RPBE//rev-vdW-DF2 gives Zr(CH3O)(CH3) adsorbed on Al-terminated D023-ZrAl3(110) (remark: the same calculation in rev-vdW-DF2 missed its lab check) a formation energy relative to Zr(s), CH4(g), H2O(g) and H2(g) of 0.07 eV.

r2SCAN+rVV10//rev-vdW-DF2 predicts that adsorbed Ir(c-CCHCHCHCH)(CH2CHCHCH2) on Ir(100) (remark: the same calculation in rev-vdW-DF2 missed its lab check; an adsorbate's ring lies on the surface, and has nearly left its metal) has a reaction energy of formation from solid iridium, gaseous CH4 and gaseous H2 of 6.95 eV.

rev-vdW-DF2 predicts that HCO adsorbed on Rh(211) precovered with 5.6 Cl per nm² (1.07 nm² cell) (remark: this method missed its lab check on clean surfaces) has a formation energy relative to CH4(g), H2O(g) and H2(g) of 1.61 eV and a ΔΔE_ads vs. clean surface (positive = weaker binding) of 0.60 eV.

RPBE//rev-vdW-DF2 gives CH3-precovered Ru(0001) (5.9 CH3 per nm²) with adsorbed HCO (A = 1.02 nm²) (remark: the same calculation in rev-vdW-DF2 missed its lab check on clean surfaces; an adsorbed state may be short-lived) a formation energy relative to CH4(g), H2O(g) and H2(g) of 1.85 eV and a ΔΔE_ads vs. clean surface (positive = weaker binding) of -0.03 eV.

HSE06 hybrid DFT predicts that V_In defect in the interface region of Al2O3 on In0.5Ga0.5As(110) (7.0 Å into the In0.5Ga0.5As from interface 2, the lower (110) face of In0.5Ga0.5As against Al2O3, at a site bonded to 4 As, Fermi level at the VBM of In0.5Ga0.5As, against tetragonal In) (remark: one site in one model; the defect moves or rebonds away from this site; a hybrid's energy for a metal is a doubtful reference; not checked against measurements) has a ΔHf (q = +3) of 2.78 eV, a ΔHf (q = +2) of 3.14 eV and a ΔHf (q = +1) of 2.89 eV.

r2SCAN meta-GGA gives N_O near the a-SiO2/a-InGaZnO4 interface (3.0 Å into the amorphous InGaZnO4 from interface 1, at a site bonded to 1 Ga + 1 In + 2 Zn, Fermi level at the VBM of amorphous InGaZnO4, against N2 molecules and O2 molecules) (remark: one site in one model; includes a wider rearrangement of the stack; an unsure charge correction; its depth differs with its charge; not checked against measurements) a ΔHf (q = +3) of 1.43 eV.

r2SCAN+rVV10//rev-vdW-DF2 gives SiHI2* on Ni/Si-terminated NiSi(111) precovered with 2.6 PF3/nm² (A = 1.16 nm²) (remark: the same calculation in rev-vdW-DF2 missed its lab check on clean surfaces; an adsorbed state may be short-lived) a formation energy relative to HI(g), SiH4(g) and H2(g) of -2.77 eV and a ΔΔE_ads vs. clean surface (positive = weaker binding) of 0.17 eV.

HISS gives Mg_Hf near the a-HfO2/a-SiO2 interface (interface 2, 0.2 Å into amorphous SiO2, O coordination 7, Fermi energy at the top of the a-HfO2 valence band, referenced to hcp Mg and hcp Hf) (remark: one site in one model; a hybrid's energy for a metal is a doubtful reference; not checked against measurements) a ΔHf (q = -1) of 8.86 eV.

DD-PBE0 predicts that fluorine substituting for oxygen in amorphous InGaZnO4 with a low density of 5.24 g/cm³ (mean over sites, Fermi level at the conduction band minimum, against ½F2 and ½O2) (remark: a learned potential made the glass; not checked against measurements) has a charged-state formation energy (q = +1) of -0.19 eV.

optB88-vdW//rev-vdW-DF2 gives SiH2Cl adsorbed on Si-terminated tetragonal MoSi2(112) precovered with 3.6 (Cp) per nm² (A = 1.65 nm²) (remark: the same calculation in rev-vdW-DF2 missed its lab check on clean surfaces; the search may have missed a lower arrangement of the layer) a formation energy relative to SiH4(g), HCl(g) and H2(g) of -0.93 eV.

r2SCAN+rVV10//rev-vdW-DF2 predicts that SiH3 adsorbed on Ru/Si-terminated CsCl-type RuSi(110) precovered with 3.1 PF3 per nm² (0.97 nm² cell) (remark: the same calculation in rev-vdW-DF2 missed its lab check on clean surfaces) has a formation energy referenced to gas-phase SiH4 and H2 of -1.29 eV and a ΔΔE_ads vs. clean surface (positive = weaker binding) of 0.16 eV.

RPBE//rev-vdW-DF2 predicts that SiH3(ads) on Br-precovered Mo(321) with an Br areal density of 6.3 × 10^14 cm⁻² (A = 1.11 nm²) (remark: the same calculation in rev-vdW-DF2 missed its lab check on clean surfaces; the layer rearranges into a higher form than its reference, and a lower one may exist) has a formation energy referenced to gas-phase SiH4 and H2 of -0.78 eV and a ΔΔE_ads vs. clean surface (positive = weaker binding) of 1.11 eV.

optB88-vdW//rev-vdW-DF2 predicts that atomic H adsorbed on Al-terminated RuAl(100) precovered with 3.7 N(CH3)2 per nm² (1.07 nm² cell) (remark: the same calculation in rev-vdW-DF2 missed its lab check on clean surfaces; the layer has a lower arrangement that the search missed) has a ΔEf (vs. H2(g)) of -0.18 eV and a ΔΔE_ads vs. clean surface (positive = weaker binding) of 0.07 eV.

r2SCAN+rVV10//rev-vdW-DF2 predicts that NH adsorbed on Al/Ni-terminated NiAl(110) precovered with 5.3 Al(CH3) per nm² (0.94 nm² cell) (remark: the same calculation in rev-vdW-DF2 missed its lab check on clean surfaces; an adsorbed state may be short-lived) has a formation energy referenced to gas-phase NH3 and H2 of -0.02 eV and a ΔΔE_ads vs. clean surface (positive = weaker binding) of 0.33 eV.

r2SCAN meta-GGA gives a Si vacancy near the SiO2/Si0.75Ge0.25(110) interface (Si0.75Ge0.25 strained to Si) (z = 8.5 Å into Si0.75Ge0.25 from interface 2, NN: 1 Ge + 3 Si, EF = Si0.75Ge0.25 VBM, against Si) (remark: one site in one model; a nearby site is lower; a lower state of another sort isn't counted; not checked against measurements) a ΔHf (q = +1) of 3.87 eV, a ΔHf (q = 0) of 3.52 eV and a ΔHf (q = -2) of 4.49 eV.

HISS predicts that an O vacancy near the interface of HfO2/SiO2 on Si(001) (model 2) (1.0 Å into the amorphous SiO2 from interface 3, the second interface of SiO2 with HfO2, at a site bonded to 2 Si, Fermi level at the VBM of Si, against O2 molecules) (remark: one site in one model; not checked against measurements) has a ΔHf (q = +1) of 6.52 eV and a ΔHf (q = 0) of 6.09 eV.

HSE06 hybrid DFT predicts that Zn_Al near the a-Al2O3/a-InGa3Zn2O8 interface (0.2 Å into the amorphous InGa3Zn2O8 from interface 1, at a site bonded to 5 O, Fermi level at the VBM of amorphous InGa3Zn2O8, against hcp Zn and fcc Al) (remark: one site in one model; a hybrid's energy for a metal is a doubtful reference; not checked against measurements) has a ΔHf (q = +1) of 5.13 eV, a ΔHf (q = 0) of 6.40 eV and a ΔHf (q = -1) of 7.21 eV.

optB88-vdW//rev-vdW-DF2 predicts that Hf(MeCp) adsorbed on Si-terminated HfSi(210) (axes b < c < a) (remark: the same calculation in rev-vdW-DF2 missed its lab check) has a reaction energy of formation from solid hafnium, gaseous CH4 and gaseous H2 of 4.82 eV.

r2SCAN+rVV10 predicts that an O vacancy near the interface of amorphous SiO2 on monolayer MoS2 (4.0 Å into the amorphous SiO2 from interface 2, at a site bonded to 2 Si, Fermi level at the VBM of monolayer MoS2, against O2 molecules) (remark: one site in one model; not checked against measurements) has a ΔHf (q = +2) of 7.12 eV, a ΔHf (q = +1) of 6.64 eV and a ΔHf (q = 0) of 5.90 eV.

HISS predicts that Ni on Si's site near the interface of pseudomorphic Si0.75Ge0.25 on Si(001) (1.9 Å into the Si from interface 1, at a site bonded to 4 Si, Fermi level at the VBM of Si0.75Ge0.25, against fcc Ni and Si) (remark: one site in one model; a hybrid's energy for a metal is a doubtful reference; not checked against measurements) has a ΔHf (q = +2) of 2.89 eV, a ΔHf (q = +1) of 2.53 eV, a ΔHf (q = 0) of 2.42 eV, a ΔHf (q = -1) of 2.88 eV and a ΔHf (q = -2) of 3.75 eV.

r2SCAN meta-GGA predicts that interstitial chlorine in amorphous gallium zinc oxide (Ga:Zn = 2:1) (site where it relaxes to chloride at q = -1, with Cl–Zn bonds of 2.31 and 2.40 Å, Fermi level at the CBM, referenced to ½Cl2) (remark: a learned potential made the glass; not checked against measurements; one site in one model) has a charged-state formation energy (q = -1) of -1.39 eV.

optB88-vdW//rev-vdW-DF2 predicts that SiH2CH3 adsorbed on Si-terminated PtSi(011) (axes b < a < c) precovered with 3.8 CH2CHCH2 per nm² (1.58 nm² cell) (remark: the same calculation in rev-vdW-DF2 missed its lab check on clean surfaces) has a formation energy relative to CH4(g), SiH4(g) and H2(g) of -0.49 eV and a ΔΔE_ads vs. clean surface (positive = weaker binding) of 0.31 eV.

optB88-vdW//rev-vdW-DF2 predicts that CH2CHCO adsorbed on Ni(111) (remark: the same calculation in rev-vdW-DF2 missed its lab check) has a formation energy relative to CH4(g), H2O(g) and H2(g) of 3.28 eV.

HSE06 hybrid DFT predicts that Zn_Hf near the a-HfO2/a-InGaZn4O7 interface (interface 2, 1.0 Å into amorphous HfO2, O coordination 7, Fermi energy at the top of the a-InGaZn4O7 valence band, referenced to hcp Zn and hcp Hf) (remark: one site in one model; includes a wider rearrangement of the stack; not converged with the cell's size; a hybrid's energy for a metal is a doubtful reference; not checked against measurements) has a ΔHf (q = +2) of 6.23 eV.